Within r2SCAN, NbIr2 (I41/amd) is found to have a density of 17.34 g/cm³, an energy above competing phases of 14 meV/atom, a cohesive energy of 7.53 eV/atom and a states at Fermi level of 0.53 per eV per atom.
Sr5Nb4O15 (P-3c1) was studied in HSE06, where its formation energy equals -3.0 eV per atom.
ZrGeO4 (zirconium germanate) (I41/amd) was studied in HSE06 (remark: with a line 78% as strong at 195 cm⁻¹), where its frequency of the strongest Raman line in HSE06 equals 381 cm⁻¹.
Within the Boltzmann equation for a metal (r2SCAN, scaled by Ziman's formula, with PBEsol's spin-orbit correction), BaAgInSn2 (I4mm) is found to have a phonon-limited resistivity at 77 K by Ziman's formula in r2SCAN, with any correction for spin-orbit coupling of 5.13 μΩ cm.
Within r2SCAN+rVV10, olivine-type Mg2SiS4 (Pnma) is found to have a volume of 20 Å³ per atom.
In experiments on BeTe (F-43m), the band gap is 2.8 eV (indirect). BeTe (F-43m) was studied in an optimally tuned hybrid with spin-orbit coupling, where its calculated band gap equals 2.8 eV.
Within strained cells' levels (r2SCAN, without spin-orbit coupling), Bi2O2Se (I4/mmm) is found to have a holes' deformation potential of 4.4 eV.
NdScI3 (C2/m) was studied in r2SCAN+rVV10 (remark: 4f moments left out), where its net magnetic moment equals 0.0 μB per atom.
SrPt6P2 (Pa-3) (wavelength: 394, thickness: 10) was studied in r2SCAN, where its least plasma energy over polarisations equals 1.94 eV, its ratio of the second-greatest to the greatest of the three principal plasma energies equals 1, its reflectance at 394 nm equals 47 %, its plasmonic quality −ε1/ε2 at 394 nm equals 0.00, its lightness L* equals 76 and its redness a* equals 3.
The (010) surface of GaP3O9 (Cc) was studied in r2SCAN (remark: perhaps lowered by a distortion), where its surface energy equals 1.5 J/m².
Within HSE06, ordered Mg0.5Cd0.5Se (P-4m2) is found to have a calculated band gap of 2.5 eV.
Rb2Mn3Te4 (Ibam) (transition: Néel) was studied in HSE06 fit to orders, where its mean-field Néel temperature by the fit to orders in HSE06 equals 567 K, its Curie-Weiss temperature by the fit to orders in HSE06 equals -840 K, its magnon bandwidth by the fit to orders in HSE06 equals 66 meV and its magnon speed by the fit to orders in HSE06 equals 16.2 km/s.